DFT results

| Crystal | Symmetry | Functional | Calculated least direct gap with spin-orbit coupling [eV] |
|---|---|---|---|
| PbGe4O9 | C2 | DFT-r2SCAN | 4.08 |
| La$_{2}$Ta$_{3}$O$_{8}$S$_{2}$ | Pnnm | DFT-r2SCAN | 1.17 |
| CsTlCdSe$_{2}$ | C2/m | r2SCAN+rVV10 | 1.95 |
| C$_{12}$H$_{12}$N$_{2}$Te$_{2}$ | P$\bar{1}$ | r2SCAN+rVV10 | 1.54 |
| KSn2(AsO4)3 | R-3c | DFT-r2SCAN | 3.00 |
| Rb$_{2}$TeI$_{4}$Br$_{2}$ | C2/m | r2SCAN+rVV10 | 1.73 |
| K$_{2}$Cu$_{2}$HfSe$_{4}$ | C2/m | DFT-r2SCAN | 0.10 |
| AgPbInCl$_{6}$ | P$\bar{3}$1c | r2SCAN+rVV10 | 2.28 |
| RbTl2ScBr6 | R-3 | r2SCAN+rVV10 | 3.32 |
| Na$_{2}$LiHgBr$_{5}$ | Cmc2$_{1}$ | r2SCAN+rVV10 | 2.24 |
| K$_{5}$AuO$_{2}$Br$_{2}$ | Pbam | r2SCAN+rVV10 | 2.45 |
| SrPtCl$_{6}$ | R$\bar{3}$m | r2SCAN+rVV10 | 1.74 |
| BaLa$_{2}$(TeO$_{6}$)(O$_{2}$) | P$\bar{1}$ | DFT-r2SCAN | 3.30 |
| TlAgHfSe$_{2}$S | P2$_{1}$/m | r2SCAN+rVV10 | 0.98 |
| Au$_{2}$SbS$_{2}$ | C2/m | r2SCAN+rVV10 | 1.23 |
| STAS (Sr$_{3}$Al$_{3}$TaSi$_{2}$O$_{14}$) | - | DFT-r2SCAN | 5.27 |
| CsCaHgCl$_{5}$ | C2/c | r2SCAN+rVV10 | 3.38 |
| triclinic tin(II) diphosphate | - | DFT-r2SCAN | 3.51 |
| Sr$_{5}$Bi$_{2}$O$_{2}$ | P4/mmm | r2SCAN+rVV10 | 0.45 |
| Rb$_{2}$TaSBr$_{5}$ | I4mm | r2SCAN+rVV10 | 1.86 |
| SnSbO4 | Cmmm | DFT-r2SCAN | 1.47 |
| Ca$_{2}$Cd$_{2}$Sb$_{3}$ | C2/m | r2SCAN+rVV10 | 0.43 |
| Bi$_{2}$CdGeO$_{6}$ | Pbcn | DFT-r2SCAN | 2.27 |
| AcTaON$_{2}$ | P1 | DFT-r2SCAN | 1.62 |